First-principles data

Compound & System & Theory & Remark & Result \\
\hline
hexagonal TaGe$_{2}$(0001)/hexagonal BaAgSb(0001) stack & - & r²SCAN+rVV10 & - & shortest distance across 3.14 Å; interface dipole 2.90 eV \\
cubic ScPt(110)/tetragonal Zr$_{3}$GeO$_{8}$(101) stack & - & r²SCAN+rVV10 & this method failed a lab check: work of separation & work of separation 2.63 J/m² \\
S_Ge at the NiGe(001)/Ge(001) interface & 1.03×10¹⁴ atoms/cm² & HSE06 & the Fermi level reaches a band edge; a coarse k-mesh; an idealized interface; the same calculation in r2SCAN failed its lab check & shift of the electron barrier (doped less clean) 0.03 eV \\
hexagonal MoC(10-11)/trigonal MgO$_{2}$H$_{2}$(0001) stack & - & r²SCAN+rVV10 & - & shortest distance across 2.00 Å; interface dipole 3.03 eV \\
sevenfold CoSi$_{2}$(001)/Si(001) interface with C substituted for Si & 1.69×10¹⁴ atoms/cm² & r2SCAN & another sort of site lies lower; the contact is strongly strained; an idealized interface; this method failed its lab check & segregation energy (from the interior of Si) 0.05 eV; segregation energy (from the interior of CoSi2) -2.21 eV; partition energy (inside CoSi2 less inside Si) 2.26 eV \\
boron replacing silicon at the interface between TiSi(111) and Si(001) & 1.12×10¹⁴ atoms/cm² & r2SCAN & an idealized interface; this method failed its lab check & shift of the electron barrier (doped less clean) 0.04 eV \\
ZrIr$_{3}$/GaSb(110) Schottky contact & - & r²SCAN with HSE06 band edges & this method failed its lab check & electron barrier 0.50 eV; hole barrier 0.04 eV \\
1L phosphorene/Rh(111) interface & - & r²SCAN+rVV10 & the sheet didn't stay whole & unrelaxed work of separation 3.675 J/m²; spacing 1.915 Å; work function of the contact 5.188 eV; change of vacuum level on adding the sheet -0.683 eV \\
P4/nmm PaAs2(001) on Imm2 Cu2GeTe3(010) & - & r²SCAN+rVV10 & - & work of separation 0.65 J/m²; shortest distance across 2.37 Å; contact potential 0.03 eV \\
Lu$_{2}$O$_{3}$/Ge gate stack & - & r2SCAN & a learned potential made the glass; this method failed its lab check & insulator density 9.266 g/cm³; insulator's optical permittivity 3.665 \\
cubic Pd(100)/hexagonal LaSeF(10-10) stack & - & r²SCAN+rVV10 & this method failed a lab check: work of separation & work of separation 0.56 J/m² \\
rhombohedral SmSI(0001)/cubic MgSe(100) heterojunction & - & r²SCAN+rVV10 with HSE06 band edges & 4f levels left out & valence offset (film less substrate) -1.46 eV; conduction offset (film less substrate) -0.82 eV \\
Al$_{0.8125}$Ga$_{0.1875}$As$_{0.625}$P$_{0.375}$–Al$_{x}$Ga$_{1-x}$As (x = 0.1875) heterointerface, strained to GaAs (001) & - & HSE06+SOC & - & electron barrier from the first layer into the second 0.105 eV; hole barrier from the first layer into the second -0.493 eV; calculated first layer's gap 1.922 eV; calculated second layer's gap 1.534 eV \\
PtS2 on PtSSe & - & r²SCAN+rVV10 & - & binding energy 14.92 meV/Å²; spacing 3.39 Å; interface dipole 0.102 eV \\
trigonal MgO$_{2}$H$_{2}$(0001)/rhombohedral KPrS$_{2}$(0001) heterojunction & - & r²SCAN+rVV10 with HSE06 band edges & 4f levels left out & valence offset (film less substrate) -2.90 eV; conduction offset (film less substrate) 0.57 eV \\
Pnma CaZrO3(100) on Fm-3m Ir(100) & - & r²SCAN+rVV10 & this method missed its lab check & static permittivity of the film along the normal 27.8 \\